Calculated properties

Hf2VCr3 intermetallic [R-3m, rhombohedral] by r2SCAN -> states at Fermi level with spin-orbit coupling 0.75 per eV per atom, cohesive energy with spin-orbit coupling 4.47 eV/atom
zirconium gold germanide ZrAuGe2 [I4/mmm, tetragonal] by r2SCAN -> states at Fermi level with spin-orbit coupling 0.48 per eV per atom
calcium gold silicide CaAu3Si [P4/nmm, tetragonal] by r2SCAN -> states at Fermi level with spin-orbit coupling 0.43 per eV per atom
Sn4SeS5 [C2/m, monoclinic] by r²SCAN+rVV10 -> states at Fermi level with spin-orbit coupling 0.27 per eV per atom
Ca2MgPt2 [Immm] by r2SCAN -> states at Fermi level with spin-orbit coupling 0.42 per eV per atom, cohesive energy with spin-orbit coupling 4.14 eV/atom
ZrIr4Zn2Ga intermetallic [P4/mmm, tetragonal] by r2SCAN -> states at Fermi level with spin-orbit coupling 0.19 per eV per atom
Nb12AlSn3 intermetallic [Pmmm, orthorhombic] by r2SCAN -> states at Fermi level with spin-orbit coupling 1.40 per eV per atom
MnRhIrAl intermetallic [F-43m, cubic] by r2SCAN -> states at Fermi level with spin-orbit coupling 0.45 per eV per atom, cohesive energy with spin-orbit coupling 5.41 eV/atom